Computed values

With r2SCAN+U, we obtain for Na2CuFeO4 [P2/m] a crystal density of 4.43 g/cm^3, an E_compound − E_competing phases of 45 meV atom⁻¹ and a N(EF) of 0.39 per eV per atom. With r2SCAN meta-GGA, we obtain for Pd3 Ti2 [Cmcm] a crystal density of 8.94 g/cm^3, an E_compound − E_competing phases of -1 meV atom⁻¹, a cohesion energy of 4.95 eV per atom and a N(EF) of 0.67 per eV per atom. With revTPSS, we obtain for Ge1 Ni3 Y4 [Pmm2] a crystal density of 6.12 g/cm^3 and a N(EF) of 0.79 per eV per atom. With r2SCAN meta-GGA, we obtain for Be4 O7 Te1 [F-43m] a crystal density of 4.20 g/cm^3, an E_compound − E_competing phases of -62 meV atom⁻¹ and a cohesion energy of 5.47 eV per atom. As measured, it has a density of 4.2 g/cm³ (cubic, powder, measured density).